## Hf3Pt2PdZnIn2 [Amm2]
SevenNet-l3i5 (machine-learned potential) results
remark: without LO-TO splitting
top zone-centre optical mode: 208 cm⁻¹

## Mg4Co [C2/c, #15]
MACE-MPA-0 (machine-learned potential) results
remark: without LO-TO splitting
top zone-centre optical mode: 259 cm⁻¹

## AuCuIn4 [P4/mmm]
PBEsol results
remark: without LO-TO splitting
top zone-centre optical mode: 165 cm⁻¹

## HfZrRuCo [F-43m, #216]
PBEsol results
remark: without LO-TO splitting
top zone-centre optical mode: 206 cm⁻¹

## BaCuCoF6 [C2, #5]
PET-OMat-S (machine-learned potential) results
remark: without LO-TO splitting
top zone-centre optical mode: 439 cm⁻¹

## FeNi5 [Pmmm]
PET-OMat-S (machine-learned potential) results
remark: without LO-TO splitting
top zone-centre optical mode: 283 cm⁻¹

## YAu6Al [C2/m, #12]
PET-OMAD-S (machine-learned potential) results
remark: without LO-TO splitting
top zone-centre optical mode: 236 cm⁻¹

## Li4SrAs2 [R-3m, #166]
PET-OMAD-S+D3(BJ) (machine-learned potential) results
remark: without LO-TO splitting
top zone-centre optical mode: 459 cm⁻¹

## V2AlN [R-3m]
PET-OMat-S (machine-learned potential) results
remark: without LO-TO splitting
top zone-centre optical mode: 596 cm⁻¹

## Sc3Au2Cu [P4/mmm, #123]
PBEsol results
remark: without LO-TO splitting
top zone-centre optical mode: 229 cm⁻¹

## TiMoN [P4/nmm, #129]
PET-MAD-S 1.6 (machine-learned potential) results
remark: without LO-TO splitting
top zone-centre optical mode: 647 cm⁻¹

## PdAuNiSn2 [P3m1, #156]
PBEsol results
remark: without LO-TO splitting
top zone-centre optical mode: 221 cm⁻¹

## BaSr2RhO5 [Immm, #71]
PBEsol results
remark: doubtful; without LO-TO splitting
top zone-centre optical mode: 715 cm⁻¹

## CaMgY2 [P4/mmm, #123]
PBEsol results
remark: without LO-TO splitting
top zone-centre optical mode: 238 cm⁻¹

## Rb5Cl4I [I4/mmm, #139]
PET-OMat-S (machine-learned potential) results
remark: without LO-TO splitting
top zone-centre optical mode: 146 cm⁻¹

## Mn3Fe2Co2 [R3m, #160]
MEAM (force field) results
remark: without LO-TO splitting
top zone-centre optical mode: 268 cm⁻¹